Relaxed structures from a DFT study of Si on Se's site in Ge4Se3S (P-1)

They can include metastable forms and reference structures, such as a clean host or a free molecule. Learned potentials proposed many of the starting structures, and made any amorphous part.

A periodic cell (Ge32S8Se23Si, charge -1, net moment 1 μB), relaxed in HSE06:
64
Lattice="-11.7588 0.0165 -0.0215 3.5389 -2.9523 -10.8487 -3.7098 -11.5476 0.0072" pbc="T T T"
Ge -11.758 -13.425 -9.521
Ge -1.048 -7.716 -9.455
Ge -6.96 -7.54 -9.472
Ge 1.336 -4.845 -9.455
Se -2.504 -13.841 -9.378
Ge -5.905 -13.483 -9.405
Se -0.044 -10.898 -9.378
Ge -3.42 -10.619 -9.441
Ge -9.266 -10.526 -9.446
Ge -4.591 -4.728 -9.373
Se -5.931 -10.941 -9.163
Se -3.546 -8.098 -9.193
Se -9.447 -7.985 -9.237
Se -1.182 -5.176 -9.242
Se -8.401 -13.778 -9.061
Se -7.082 -5.044 -9.057
S -2.839 -11.071 -7.102
S -8.911 -10.819 -7.065
S -10.076 -5.095 -7.092
Si -7.754 -2.086 -7.097
Se -0.623 -8.095 -6.987
Se -6.524 -7.975 -6.991
S -4.046 -5.18 -7.047
Se -1.631 -2.279 -6.972
Ge -12.218 -10.819 -6.923
Ge 1.034 -1.907 -6.897
Ge -6.535 -10.501 -6.703
Ge -3.999 -7.57 -6.708
Ge -9.936 -7.502 -6.745
Ge -1.644 -4.803 -6.746
Ge -9.048 -13.211 -6.56
Ge -7.751 -4.53 -6.558
Ge -4.302 -9.784 -4.167
Ge -2.002 -6.968 -4.162
Ge -7.907 -6.915 -4.228
Ge -5.435 -3.962 -4.202
Ge -3.089 -1.19 -4.248
Ge -9.039 -1.117 -4.151
Ge -10.26 -9.689 -4.126
Ge 0.389 -3.945 -4.102
Se -5.391 -6.491 -3.883
Se -4.262 -12.3 -3.81
Se -10.228 -12.24 -3.842
S -1.943 -9.364 -3.75
S -7.875 -9.349 -3.832
Se -11.262 -6.475 -3.837
S -3.057 -3.581 -3.823
S -8.979 -3.522 -3.817
Se -4.899 -9.369 -1.717
Se -2.481 -6.455 -1.672
Se -8.344 -6.426 -1.679
Se -5.978 -3.579 -1.703
Se -3.569 -0.687 -1.699
Se -10.754 -9.346 -1.627
Se -11.859 -3.562 -1.634
Se -9.438 -0.662 -1.638
Ge -7.418 -9.708 -1.477
Ge -13.283 -9.681 -1.393
Ge -4.979 -6.847 -1.385
Ge -8.484 -3.908 -1.448
Ge -2.626 -3.921 -1.444
Ge -10.823 -6.814 -1.336
Ge -6.044 -1.061 -1.347
Ge -0.176 -1.029 -1.302

A periodic cell (Ge32S8Se23Si, charge -2), relaxed in HSE06:
64
Lattice="-11.7588 0.0165 -0.0215 3.5389 -2.9523 -10.8487 -3.7098 -11.5476 0.0072" pbc="T T T"
Ge -5.862 -13.479 -9.47
Ge -3.438 -10.58 -9.469
Ge -1.077 -7.688 -9.477
Ge -6.966 -7.612 -9.519
Ge -4.618 -4.713 -9.519
Ge -11.708 -13.452 -9.362
Ge -9.297 -10.551 -9.421
Ge 1.346 -4.835 -9.43
Se -2.467 -13.84 -9.288
Se -0.064 -10.917 -9.26
Se -5.937 -10.947 -9.2
Se -3.568 -8.058 -9.194
Se -9.459 -8.009 -9.221
Se -1.183 -5.162 -9.213
Se -7.094 -5.11 -9.155
Se -8.357 -13.766 -9.142
S -2.935 -11.003 -7.118
S -8.881 -10.876 -7.057
S -10.017 -5.123 -7.075
S -4.083 -5.149 -7.112
Se -6.544 -7.999 -7.024
Se -0.653 -8.049 -6.98
Si -7.597 -2.23 -6.96
Se -1.674 -2.249 -6.984
Ge -2.847 -13.403 -6.84
Ge -12.326 -10.616 -6.838
Ge -6.517 -10.525 -6.723
Ge -9.911 -7.505 -6.729
Ge -4.039 -7.53 -6.703
Ge -1.71 -4.794 -6.731
Ge -7.615 -4.678 -6.654
Ge -8.89 -13.312 -6.641
Ge -8.756 -1.345 -4.918
Ge -7.937 -6.868 -4.173
Ge -6.835 -12.635 -4.136
Ge -4.327 -9.771 -4.107
Ge -10.225 -9.735 -4.115
Ge -2.046 -6.989 -4.104
Ge -11.313 -3.967 -4.136
Ge -5.456 -3.896 -4.141
Se -10.091 -12.252 -3.888
Se -5.417 -6.444 -3.861
S -8.942 -3.68 -3.913
Se -4.302 -12.269 -3.753
S -7.85 -9.303 -3.807
Se -11.297 -6.517 -3.828
S -3.087 -3.507 -3.784
S -1.984 -9.348 -3.695
Se -4.912 -9.32 -1.66
Se -11.837 -3.57 -1.651
Se -6.019 -3.545 -1.664
Se -10.743 -9.391 -1.622
Se -8.367 -6.41 -1.639
Se -2.506 -6.422 -1.632
Se -9.438 -0.675 -1.581
Se -3.614 -0.63 -1.611
Ge -8.547 -3.846 -1.539
Ge -7.435 -9.651 -1.446
Ge -5.001 -6.807 -1.367
Ge -2.6 -3.888 -1.435
Ge -6.124 -1.009 -1.387
Ge -13.28 -9.776 -1.299
Ge -10.838 -6.861 -1.33
Ge -0.104 -1.026 -1.228

A periodic cell (Ge32S8Se23Si), relaxed in HSE06:
64
Lattice="-11.7588 0.0165 -0.0215 3.5389 -2.9523 -10.8487 -3.7098 -11.5476 0.0072" pbc="T T T"
Ge -11.755 -13.478 -9.512
Ge -1.057 -7.721 -9.461
Ge -6.986 -7.574 -9.5
Ge 1.331 -4.854 -9.459
Ge -5.906 -13.451 -9.433
Ge -9.282 -10.556 -9.439
Ge -3.424 -10.605 -9.434
Ge -4.594 -4.71 -9.388
Se -2.487 -13.859 -9.318
Se -0.05 -10.952 -9.307
Se -5.938 -10.917 -9.166
Se -3.551 -8.085 -9.187
Se -9.469 -8.011 -9.218
Se -1.175 -5.187 -9.213
Se -8.405 -13.754 -9.078
Se -7.102 -5.052 -9.084
S -2.881 -11.043 -7.081
S -8.903 -10.837 -7.051
S -4.075 -5.156 -7.059
S -10.055 -5.129 -7.073
Se -0.628 -8.091 -6.978
Se -6.535 -7.967 -7.02
Se -1.663 -2.255 -6.985
Si -7.722 -2.047 -7.045
Ge -12.272 -10.71 -6.845
Ge 0.943 -1.887 -6.83
Ge -6.519 -10.49 -6.698
Ge -9.914 -7.553 -6.721
Ge -4.022 -7.551 -6.707
Ge -1.688 -4.783 -6.725
Ge -7.797 -4.519 -6.678
Ge -9.001 -13.205 -6.579
Ge -7.922 -6.867 -4.182
Ge -5.443 -3.932 -4.174
Ge -3.103 -1.161 -4.2
Ge -4.317 -9.761 -4.145
Ge -10.274 -9.669 -4.114
Ge -2.015 -6.957 -4.136
Ge 0.401 -3.945 -4.094
Ge -9.031 -1.111 -4.136
Se -5.402 -6.474 -3.871
Se -4.275 -12.29 -3.823
Se -10.222 -12.225 -3.842
S -7.888 -9.285 -3.828
Se -11.269 -6.475 -3.826
S -3.063 -3.562 -3.813
S -8.971 -3.518 -3.809
S -1.953 -9.356 -3.738
Se -4.904 -9.349 -1.692
Se -8.356 -6.419 -1.669
Se -2.488 -6.446 -1.652
Se -5.978 -3.567 -1.681
Se -3.571 -0.659 -1.675
Se -10.769 -9.342 -1.616
Se -11.869 -3.559 -1.633
Se -9.445 -0.669 -1.624
Ge -7.421 -9.672 -1.466
Ge -13.292 -9.69 -1.389
Ge -4.989 -6.825 -1.378
Ge -8.488 -3.891 -1.439
Ge -2.638 -3.911 -1.44
Ge -10.843 -6.81 -1.329
Ge -6.051 -1.045 -1.345
Ge -0.189 -1.032 -1.327

A periodic cell (Ge32S8Se23Si, charge +4), relaxed in DD-RSH-CAM with forces of up to 0.11 eV/Å left:
64
Lattice="-11.7588 0.0165 -0.0215 3.5389 -2.9523 -10.8487 -3.7098 -11.5476 0.0072" pbc="T T T"
Ge -0.348 -13.232 -10.203
Ge -6.005 -13.325 -9.632
Ge -7.011 -7.578 -9.609
Ge -9.326 -10.615 -9.483
Ge -1.067 -7.644 -9.462
Ge -3.472 -10.522 -9.43
Ge -4.525 -4.782 -9.437
Ge 1.375 -4.769 -9.363
Se -8.516 -13.791 -9.255
Se -6.021 -10.791 -9.263
Se -0.108 -10.91 -9.212
Se -9.48 -8.059 -9.249
Se -3.583 -7.988 -9.221
Se -7.063 -5.018 -9.217
Se -2.596 -13.792 -9.147
Se -1.132 -5.108 -9.122
S -8.801 -10.981 -7.063
Se -6.587 -7.83 -7.074
S -4.099 -5.118 -7.059
Se -1.961 -2.102 -7.062
S -3.087 -10.834 -7.028
Se -0.68 -8.018 -6.967
S -9.852 -5.236 -6.993
Ge -8.449 -13.302 -6.803
Ge -6.472 -10.443 -6.76
Ge -7.497 -5.181 -6.76
Ge -0.687 -10.557 -6.712
Ge -9.913 -7.67 -6.739
Ge -4.029 -7.51 -6.74
Ge -1.768 -4.669 -6.695
Ge -3.078 -13.192 -6.644
Si -6.791 -2.926 -5.345
Ge -11.176 -4.133 -4.439
Ge -4.349 -9.77 -4.189
Ge -10.23 -9.561 -4.205
Ge -2.002 -6.986 -4.192
Ge -12.872 -12.593 -4.081
Ge -6.889 -12.641 -4.11
Ge -7.947 -6.842 -4.08
Se -10.323 -12.336 -3.937
Se -4.359 -12.299 -3.881
Se -11.209 -6.618 -3.882
S -8.731 -3.474 -3.903
S -1.984 -9.407 -3.834
S -7.88 -9.241 -3.796
Se -5.372 -6.479 -3.777
Ge -5.286 -4.066 -3.781
S -3.069 -3.534 -3.78
Se -11.738 -3.648 -1.867
Se -10.796 -9.388 -1.669
Se -3.629 -0.618 -1.664
Se -4.964 -9.304 -1.625
Se -2.401 -6.505 -1.648
Se -8.348 -6.414 -1.609
Se -9.491 -0.686 -1.613
Ge -13.326 -9.678 -1.484
Se -5.936 -3.55 -1.504
Ge -7.528 -9.629 -1.403
Ge -2.447 -3.993 -1.36
Ge -8.478 -3.885 -1.423
Ge -0.208 -1.178 -1.393
Ge -6.112 -1.001 -1.388
Ge -10.858 -6.823 -1.316
Ge -4.891 -6.769 -1.204

A periodic cell (Ge32S8Se23Si, charge +3, net moment 1 μB), relaxed in DD-RSH-CAM with forces of up to 0.12 eV/Å left:
64
Lattice="-11.7588 0.0165 -0.0215 3.5389 -2.9523 -10.8487 -3.7098 -11.5476 0.0072" pbc="T T T"
Ge -0.288 -13.233 -10.277
Ge -5.93 -13.351 -9.572
Ge -7.021 -7.526 -9.582
Ge -9.346 -10.578 -9.46
Ge -1.076 -7.685 -9.486
Ge -3.489 -10.533 -9.419
Ge 1.404 -4.819 -9.405
Ge -4.53 -4.743 -9.399
Se -2.534 -13.825 -9.261
Se -8.433 -13.751 -9.166
Se -0.109 -10.918 -9.224
Se -6.022 -10.825 -9.213
Se -9.497 -8.02 -9.237
Se -3.592 -7.998 -9.218
Se -1.116 -5.154 -9.201
Se -7.064 -4.964 -9.178
Se -6.595 -7.848 -7.061
Se -1.721 -2.204 -7.061
S -8.881 -10.868 -7.031
S -3.051 -10.907 -7.043
Se -0.693 -8.05 -6.982
S -9.9 -5.171 -7.022
S -4.057 -5.099 -7.046
Ge -2.919 -13.309 -6.762
Ge -8.345 -13.151 -6.748
Ge -0.672 -10.593 -6.721
Ge -6.52 -10.406 -6.722
Ge -9.934 -7.606 -6.737
Ge -4.044 -7.497 -6.737
Ge -7.547 -5.06 -6.688
Ge -1.663 -4.749 -6.738
Si -6.572 -2.684 -5.572
Ge -4.318 -9.799 -4.219
Ge -10.23 -9.591 -4.243
Ge -2.012 -6.993 -4.185
Ge -11.313 -4.05 -4.217
Ge -7.984 -6.836 -4.096
Ge -9.205 -1.167 -4.087
Ge -3.117 -1.127 -4.141
Se -10.363 -12.361 -3.95
Se -4.304 -12.315 -3.852
Se -11.245 -6.584 -3.852
Ge -5.321 -4 -3.892
S -1.97 -9.418 -3.838
S -7.885 -9.253 -3.809
Se -5.407 -6.425 -3.828
S -8.967 -3.573 -3.788
S -3.073 -3.551 -3.778
Se -10.774 -9.437 -1.696
Se -4.969 -9.301 -1.664
Se -11.838 -3.634 -1.685
Se -3.609 -0.634 -1.672
Se -2.46 -6.494 -1.649
Se -8.38 -6.441 -1.606
Se -5.989 -3.573 -1.588
Se -9.488 -0.702 -1.593
Ge -13.297 -9.706 -1.491
Ge -7.528 -9.645 -1.412
Ge -8.563 -3.904 -1.402
Ge -6.083 -1.043 -1.372
Ge -10.875 -6.887 -1.311
Ge -4.944 -6.759 -1.252
Ge -2.563 -3.982 -1.328
Ge -0.21 -1.138 -1.34

A periodic cell (Ge32S8Se23Si, charge +2), relaxed in DD-RSH-CAM:
64
Lattice="-11.7588 0.0165 -0.0215 3.5389 -2.9523 -10.8487 -3.7098 -11.5476 0.0072" pbc="T T T"
Ge -0.39 -13.497 -10.314
Ge -6.984 -7.762 -9.555
Ge -1.113 -7.706 -9.502
Ge -4.579 -4.801 -9.476
Ge 1.291 -4.827 -9.505
Ge -6.069 -13.412 -9.403
Ge -3.449 -10.542 -9.402
Se -7.055 -5.226 -9.403
Se -2.666 -13.838 -9.3
Se -8.734 -13.834 -9.209
Se -5.984 -10.908 -9.21
Ge -9.186 -10.676 -9.212
Se -9.494 -8.116 -9.217
Se -3.615 -8.01 -9.229
Se -1.206 -5.18 -9.242
Se -11.58 -11.531 -8.618
Si -10.626 -13.566 -7.702
S -9.928 -5.055 -7.171
S -4.118 -5.13 -7.094
S -3.083 -10.877 -6.997
Se -6.536 -7.92 -7.034
Se -0.658 -7.941 -6.985
Ge -7.582 -4.509 -7.029
Se -1.795 -2.2 -6.964
S -8.72 -10.747 -6.841
Ge -2.965 -13.297 -6.728
Ge -6.362 -10.434 -6.674
Ge -9.861 -7.487 -6.742
Ge -4.031 -7.514 -6.733
Ge -1.739 -4.77 -6.734
Ge -0.828 -10.354 -6.201
Ge -8.964 -12.979 -5.976
Ge -4.311 -9.824 -4.215
Ge -7.926 -6.904 -4.156
Ge -2.036 -6.88 -4.157
Ge -11.291 -3.979 -4.204
Ge -5.381 -3.969 -4.175
Ge -9.053 -1.178 -4.152
Ge -3.013 -1.194 -4.167
Ge -10.245 -9.626 -4.105
Se -4.143 -12.341 -3.895
S -1.962 -9.344 -3.852
Se -11.266 -6.507 -3.852
Se -5.394 -6.521 -3.851
S -8.906 -3.559 -3.862
Se -10.237 -12.209 -3.832
S -7.882 -9.316 -3.762
S -3.01 -3.593 -3.821
Se -11.812 -3.641 -1.7
Se -5.916 -3.644 -1.666
Se -9.354 -0.711 -1.683
Se -10.779 -9.37 -1.608
Se -4.937 -9.332 -1.645
Se -8.355 -6.454 -1.649
Se -2.476 -6.479 -1.629
Se -3.502 -0.699 -1.639
Ge -13.267 -9.736 -1.47
Ge -8.464 -3.921 -1.463
Ge -7.487 -9.722 -1.384
Ge -4.982 -6.752 -1.353
Ge -2.591 -3.933 -1.431
Ge -0.075 -1.163 -1.412
Ge -10.855 -6.808 -1.331
Ge -5.945 -1.157 -1.24

A periodic cell (Ge32S8Se23Si, charge +1, net moment 1 μB), relaxed in DD-RSH-CAM:
64
Lattice="-11.7588 0.0165 -0.0215 3.5389 -2.9523 -10.8487 -3.7098 -11.5476 0.0072" pbc="T T T"
Ge -11.834 -13.448 -9.637
Ge -9.263 -10.575 -9.473
Ge -3.46 -10.596 -9.495
Ge -1.055 -7.764 -9.467
Ge -6.972 -7.547 -9.491
Ge 1.36 -4.918 -9.468
Se -2.528 -13.891 -9.402
Ge -5.923 -13.453 -9.423
Se -0.07 -10.944 -9.432
Ge -4.564 -4.728 -9.36
Se -5.966 -10.922 -9.159
Se -3.555 -8.087 -9.187
Se -9.458 -8.023 -9.221
Se -1.145 -5.234 -9.196
Se -8.41 -13.773 -9.025
Se -7.07 -5.022 -9.014
Si -7.68 -2.113 -7.197
S -2.882 -11.061 -7.132
S -8.94 -10.824 -7.066
S -10.061 -5.156 -7.074
Ge -12.271 -10.798 -6.992
Se -0.611 -8.201 -6.963
Se -6.539 -7.965 -7.01
S -4.035 -5.166 -7.033
Se -1.599 -2.258 -6.966
Ge 0.978 -1.889 -6.932
Ge -6.551 -10.482 -6.673
Ge -9.896 -7.592 -6.711
Ge -4.015 -7.568 -6.681
Ge -1.647 -4.807 -6.692
Ge -7.814 -4.557 -6.57
Ge -9.013 -13.18 -6.501
Ge -4.282 -9.777 -4.178
Ge -1.982 -6.972 -4.151
Ge -7.911 -6.863 -4.199
Ge -5.418 -3.943 -4.201
Ge -3.062 -1.183 -4.225
Ge -12.781 -12.621 -4.062
Ge -10.283 -9.643 -4.115
Ge 0.401 -3.938 -4.084
Se -10.236 -12.208 -3.864
S -7.893 -9.283 -3.854
Se -5.386 -6.484 -3.904
Se -4.228 -12.308 -3.82
Se -11.242 -6.472 -3.821
S -3.033 -3.583 -3.835
S -8.972 -3.493 -3.81
S -1.921 -9.377 -3.738
Se -4.903 -9.348 -1.733
Se -2.471 -6.453 -1.668
Se -8.335 -6.418 -1.68
Se -5.954 -3.569 -1.702
Se -3.546 -0.669 -1.702
Se -10.76 -9.342 -1.602
Se -11.853 -3.56 -1.611
Se -9.415 -0.675 -1.574
Ge -7.417 -9.675 -1.492
Ge -13.282 -9.683 -1.383
Ge -4.983 -6.819 -1.404
Ge -8.467 -3.883 -1.442
Ge -2.63 -3.915 -1.449
Ge -6.026 -1.046 -1.369
Ge -10.824 -6.803 -1.313
Ge -0.165 -1.033 -1.314

A periodic cell (Ge32S8Se23Si), relaxed in DD-RSH-CAM:
64
Lattice="-11.7588 0.0165 -0.0215 3.5389 -2.9523 -10.8487 -3.7098 -11.5476 0.0072" pbc="T T T"
Ge -11.816 -13.402 -9.614
Se -0.065 -10.9 -9.46
Ge -3.468 -10.587 -9.501
Ge -9.251 -10.538 -9.465
Ge -1.06 -7.748 -9.471
Ge -6.96 -7.504 -9.454
Ge 1.367 -4.895 -9.46
Se -2.528 -13.862 -9.443
Ge -5.916 -13.459 -9.405
Ge -4.568 -4.726 -9.345
Se -5.969 -10.923 -9.151
Se -3.565 -8.077 -9.189
Se -9.448 -7.992 -9.232
Se -1.153 -5.212 -9.222
Se -8.399 -13.775 -9.012
Se -7.061 -4.995 -8.995
Si -7.708 -2.136 -7.197
S -2.866 -11.063 -7.149
S -8.948 -10.794 -7.062
S -10.084 -5.114 -7.08
Ge -2.69 -13.438 -6.978
Ge -12.25 -10.807 -7.029
Se -0.618 -8.182 -6.975
Se -6.537 -7.953 -6.974
S -4.017 -5.168 -7.02
Se -1.577 -2.263 -6.956
Ge -6.563 -10.475 -6.668
Ge -4.001 -7.566 -6.676
Ge -9.915 -7.536 -6.721
Ge -1.614 -4.81 -6.715
Ge -9.045 -13.166 -6.489
Ge -7.785 -4.545 -6.472
Ge -4.288 -9.789 -4.187
Ge -1.994 -6.97 -4.16
Ge -7.914 -6.921 -4.216
Ge -5.422 -3.964 -4.206
Ge -3.066 -1.196 -4.234
Ge -12.785 -12.635 -4.081
Ge -10.272 -9.674 -4.118
Ge 0.378 -3.943 -4.086
Se -10.241 -12.235 -3.85
Se -5.389 -6.494 -3.895
Se -4.229 -12.314 -3.817
S -7.885 -9.361 -3.838
S -1.931 -9.374 -3.758
Se -11.253 -6.474 -3.834
S -3.039 -3.589 -3.828
S -8.986 -3.506 -3.817
Se -4.905 -9.368 -1.741
Se -2.472 -6.461 -1.671
Se -8.336 -6.429 -1.665
Se -5.968 -3.585 -1.704
Se -3.549 -0.704 -1.696
Se -10.757 -9.347 -1.609
Se -11.849 -3.56 -1.609
Se -9.419 -0.665 -1.594
Ge -7.42 -9.715 -1.485
Ge -13.286 -9.671 -1.398
Ge -4.981 -6.842 -1.393
Ge -8.48 -3.906 -1.444
Ge -2.624 -3.922 -1.44
Ge -6.03 -1.068 -1.354
Ge -10.824 -6.809 -1.324
Ge -0.165 -1.026 -1.301

A periodic cell (Ge32S8Se23Si, charge -1, net moment 1 μB), relaxed in DD-RSH-CAM:
64
Lattice="-11.7588 0.0165 -0.0215 3.5389 -2.9523 -10.8487 -3.7098 -11.5476 0.0072" pbc="T T T"
Ge -11.756 -13.429 -9.532
Ge -9.264 -10.53 -9.451
Ge -1.05 -7.718 -9.464
Ge -6.961 -7.542 -9.484
Ge 1.338 -4.848 -9.461
Se -2.508 -13.842 -9.38
Ge -5.904 -13.483 -9.415
Se -0.046 -10.897 -9.382
Ge -3.416 -10.624 -9.445
Ge -4.588 -4.73 -9.377
Se -5.931 -10.939 -9.163
Se -3.55 -8.099 -9.191
Se -9.451 -7.986 -9.236
Se -1.185 -5.176 -9.244
Se -8.402 -13.777 -9.057
Se -7.082 -5.043 -9.053
S -2.838 -11.071 -7.096
S -8.911 -10.817 -7.061
S -10.079 -5.095 -7.088
Si -7.766 -2.077 -7.093
Se -0.628 -8.095 -6.987
Se -6.526 -7.972 -6.991
S -4.046 -5.177 -7.044
Se -1.631 -2.275 -6.972
Ge -12.215 -10.823 -6.916
Ge 1.039 -1.907 -6.889
Ge -6.534 -10.5 -6.692
Ge -3.998 -7.568 -6.696
Ge -9.938 -7.502 -6.734
Ge -1.643 -4.803 -6.738
Ge -9.053 -13.207 -6.546
Ge -7.756 -4.525 -6.545
Ge -3.09 -1.192 -4.263
Ge -4.3 -9.786 -4.177
Ge -2 -6.97 -4.174
Ge -7.907 -6.916 -4.243
Ge -5.433 -3.962 -4.212
Ge -9.041 -1.118 -4.163
Ge -10.26 -9.687 -4.134
Ge 0.387 -3.944 -4.109
Se -5.388 -6.493 -3.883
Se -4.258 -12.305 -3.809
Se -10.226 -12.242 -3.842
S -7.874 -9.352 -3.836
S -1.941 -9.366 -3.753
Se -11.258 -6.478 -3.837
S -3.055 -3.582 -3.828
S -8.98 -3.524 -3.822
Se -4.898 -9.37 -1.719
Se -2.477 -6.454 -1.674
Se -8.34 -6.424 -1.681
Se -5.977 -3.58 -1.702
Se -3.567 -0.688 -1.701
Se -10.753 -9.347 -1.624
Se -11.856 -3.561 -1.631
Se -9.434 -0.663 -1.638
Ge -7.42 -9.706 -1.474
Ge -13.286 -9.68 -1.388
Ge -4.978 -6.846 -1.374
Ge -8.487 -3.905 -1.445
Ge -2.627 -3.917 -1.441
Ge -10.821 -6.813 -1.326
Ge -6.044 -1.059 -1.336
Ge -0.173 -1.025 -1.29

A periodic cell (Ge32S8Se23Si, charge -2), relaxed in DD-RSH-CAM:
64
Lattice="-11.7588 0.0165 -0.0215 3.5389 -2.9523 -10.8487 -3.7098 -11.5476 0.0072" pbc="T T T"
Ge -5.86 -13.481 -9.48
Ge -3.435 -10.583 -9.473
Ge -1.077 -7.69 -9.486
Ge -6.967 -7.615 -9.531
Ge -4.615 -4.715 -9.525
Ge -11.709 -13.454 -9.379
Ge -9.295 -10.554 -9.424
Ge 1.349 -4.838 -9.435
Se -2.47 -13.84 -9.292
Se -0.066 -10.917 -9.264
Se -5.938 -10.948 -9.2
Se -3.57 -8.059 -9.192
Se -9.462 -8.009 -9.221
Se -1.184 -5.161 -9.213
Se -7.095 -5.11 -9.155
Se -8.358 -13.764 -9.141
S -2.936 -11.003 -7.114
S -8.88 -10.873 -7.053
S -10.02 -5.125 -7.07
S -4.085 -5.147 -7.109
Se -6.547 -7.996 -7.025
Se -0.658 -8.048 -6.979
Si -7.601 -2.224 -6.967
Se -1.675 -2.245 -6.985
Ge -2.844 -13.402 -6.833
Ge -12.326 -10.62 -6.831
Ge -6.514 -10.524 -6.713
Ge -9.913 -7.507 -6.718
Ge -4.039 -7.528 -6.691
Ge -1.71 -4.793 -6.723
Ge -8.889 -13.308 -6.632
Ge -7.619 -4.678 -6.648
Ge -8.761 -1.341 -4.915
Ge -7.937 -6.866 -4.186
Ge -6.838 -12.634 -4.148
Ge -4.326 -9.773 -4.115
Ge -10.223 -9.735 -4.123
Ge -2.047 -6.991 -4.114
Ge -11.314 -3.967 -4.144
Ge -5.455 -3.896 -4.149
Se -10.09 -12.256 -3.883
Se -5.413 -6.447 -3.861
S -8.941 -3.679 -3.914
Se -4.3 -12.274 -3.751
S -7.848 -9.301 -3.812
Se -11.294 -6.519 -3.828
S -3.085 -3.507 -3.788
S -1.983 -9.351 -3.698
Se -4.913 -9.32 -1.661
Se -11.836 -3.57 -1.65
Se -6.018 -3.545 -1.663
Se -10.742 -9.391 -1.62
Se -8.362 -6.411 -1.638
Se -2.504 -6.421 -1.633
Se -9.433 -0.678 -1.581
Se -3.613 -0.631 -1.61
Ge -8.55 -3.844 -1.533
Ge -7.439 -9.649 -1.443
Ge -5 -6.805 -1.357
Ge -2.603 -3.885 -1.431
Ge -6.123 -1.007 -1.374
Ge -13.281 -9.774 -1.295
Ge -10.837 -6.858 -1.319
Ge -0.104 -1.026 -1.218

A periodic cell (Ge32S8Se23Si, net moment 2 μB), relaxed in DD-RSH-CAM:
64
Lattice="-11.7588 0.0165 -0.0215 3.5389 -2.9523 -10.8487 -3.7098 -11.5476 0.0072" pbc="T T T"
Ge -11.751 -13.477 -9.522
Ge -1.059 -7.722 -9.468
Ge -6.987 -7.572 -9.513
Ge 1.334 -4.857 -9.462
Ge -5.907 -13.451 -9.441
Ge -9.28 -10.559 -9.443
Ge -3.419 -10.609 -9.437
Ge -4.594 -4.713 -9.395
Se -2.491 -13.859 -9.318
Se -0.051 -10.946 -9.311
Se -5.937 -10.916 -9.166
Se -3.553 -8.088 -9.185
Se -9.472 -8.011 -9.217
Se -1.177 -5.186 -9.215
Se -8.408 -13.754 -9.073
Se -7.103 -5.051 -9.079
S -2.879 -11.044 -7.076
S -4.076 -5.154 -7.056
S -10.057 -5.128 -7.07
S -8.902 -10.834 -7.047
Se -0.632 -8.089 -6.976
Se -6.537 -7.966 -7.023
Se -1.662 -2.251 -6.985
Si -7.743 -2.048 -7.045
Ge -12.267 -10.719 -6.839
Ge 0.952 -1.887 -6.822
Ge -6.518 -10.489 -6.688
Ge -9.917 -7.549 -6.71
Ge -4.022 -7.548 -6.694
Ge -1.688 -4.784 -6.716
Ge -7.793 -4.526 -6.651
Ge -9.017 -13.202 -6.567
Ge -4.316 -9.762 -4.158
Ge -7.922 -6.868 -4.196
Ge -5.442 -3.932 -4.186
Ge -3.103 -1.163 -4.215
Ge -10.273 -9.668 -4.124
Ge -2.013 -6.96 -4.149
Ge 0.4 -3.944 -4.104
Ge -9.032 -1.113 -4.149
Se -5.399 -6.475 -3.873
Se -4.272 -12.293 -3.822
Se -10.219 -12.227 -3.842
S -7.887 -9.288 -3.834
Se -11.265 -6.478 -3.824
S -3.062 -3.564 -3.819
S -8.972 -3.519 -3.812
S -1.951 -9.359 -3.742
Se -4.903 -9.349 -1.696
Se -8.353 -6.418 -1.671
Se -2.485 -6.444 -1.655
Se -5.977 -3.567 -1.682
Se -3.569 -0.658 -1.677
Se -10.767 -9.344 -1.614
Se -11.867 -3.56 -1.631
Se -9.441 -0.67 -1.625
Ge -7.424 -9.668 -1.463
Ge -13.294 -9.688 -1.383
Ge -4.989 -6.823 -1.37
Ge -8.491 -3.887 -1.434
Ge -2.639 -3.907 -1.437
Ge -10.841 -6.809 -1.316
Ge -6.05 -1.043 -1.334
Ge -0.187 -1.03 -1.314

A periodic cell (Ge32S8Se23Si), relaxed in DD-RSH-CAM:
64
Lattice="-11.7588 0.0165 -0.0215 3.5389 -2.9523 -10.8487 -3.7098 -11.5476 0.0072" pbc="T T T"
Ge -11.849 -13.37 -9.591
Ge -3.473 -10.579 -9.489
Ge -9.265 -10.531 -9.463
Ge -1.075 -7.723 -9.468
Ge -6.969 -7.519 -9.46
Ge 1.345 -4.879 -9.464
Se -2.549 -13.848 -9.41
Ge -5.931 -13.453 -9.405
Se -0.085 -10.881 -9.432
Ge -4.579 -4.723 -9.358
Se -5.984 -10.915 -9.157
Se -3.575 -8.067 -9.179
Se -9.461 -7.989 -9.228
Se -1.173 -5.191 -9.211
Se -8.416 -13.77 -9.023
Se -7.074 -5.007 -9.017
Si -7.698 -2.143 -7.199
S -2.892 -11.035 -7.13
S -8.946 -10.798 -7.063
S -10.08 -5.103 -7.085
Ge -12.272 -10.768 -6.993
Se -0.633 -8.145 -6.972
Se -6.544 -7.954 -6.977
S -4.04 -5.154 -7.024
Se -1.612 -2.239 -6.952
Ge -2.728 -13.415 -6.941
Ge -6.56 -10.478 -6.676
Ge -4.017 -7.551 -6.671
Ge -9.926 -7.52 -6.716
Ge -1.646 -4.788 -6.706
Ge -9.036 -13.171 -6.5
Ge -7.77 -4.561 -6.507
Ge -4.311 -9.768 -4.17
Ge -2.009 -6.959 -4.152
Ge -7.928 -6.912 -4.193
Ge -5.438 -3.944 -4.174
Ge -3.084 -1.175 -4.21
Ge -10.271 -9.684 -4.114
Ge 0.397 -3.944 -4.087
Ge -9.052 -1.106 -4.08
Se -5.402 -6.481 -3.881
Se -4.246 -12.296 -3.812
Se -10.227 -12.246 -3.833
S -7.894 -9.35 -3.814
Se -11.26 -6.474 -3.824
S -3.053 -3.57 -3.81
S -8.967 -3.517 -3.793
S -1.952 -9.361 -3.749
Se -4.913 -9.348 -1.722
Se -2.477 -6.448 -1.661
Se -5.966 -3.583 -1.668
Se -3.547 -0.691 -1.668
Se -10.769 -9.343 -1.607
Se -8.343 -6.43 -1.646
Se -11.845 -3.552 -1.611
Se -9.417 -0.662 -1.589
Ge -7.425 -9.703 -1.457
Ge -13.295 -9.668 -1.394
Ge -4.988 -6.823 -1.379
Ge -8.48 -3.907 -1.416
Ge -2.621 -3.91 -1.429
Ge -10.834 -6.806 -1.313
Ge -6.029 -1.064 -1.33
Ge -0.165 -1.021 -1.302
